DFT results

compound; case; theory; remark; result
TiSi(010)/Si(110) interface with C substituted for Si; 1.59 × 10¹⁴ atoms per square centimeter; DFT (r2SCAN); "another sort of site lies lower; the contact is strongly strained; an idealized interface; this method failed its lab check"; "segregation energy (from the interior of Si) -0.90 eV; segregation energy (from the interior of TiSi) -1.21 eV; partition energy (inside TiSi less inside Si) 0.31 eV"
Sc3Si5(11-20)/Si(001) interface with Se substituted for Si; 0.56 × 10¹⁴ atoms per square centimeter; DFT (r2SCAN); "an idealized interface; this method failed its lab check"; "segregation energy (from the interior of Si) -2.93 eV; segregation energy (from the interior of Sc3Si5) -0.53 eV; shift of the electron barrier (doped less clean) 0.01 eV"
W in place of Ti at the interface of TiSi(001) on Si(111); 1.95×10¹⁴ per cm²; hybrid DFT (HSE06); "the contact is strongly strained; an idealized interface; the same calculation in r2SCAN failed its lab check"; segregation energy (from the interior of TiSi) -0.26 eV
substitutional C at the Al(001)/Si(001) interface, on the Si site; 1.69 × 10¹⁴ atoms per square centimeter; DFT (r2SCAN); "the contact is strongly strained; an idealized interface; this method failed its lab check"; segregation energy (from the interior of Si) -1.16 eV